Computed values

triclinic Cu₂Se₃SiTeZn (P1) | HSE | calculated min. direct gap 1.79 eV | calculated Eg (with SOC) 1.67 eV
monoclinic Ag₂Ca₃Cl₈ (C2/m) | HSE | calculated min. direct gap 4.87 eV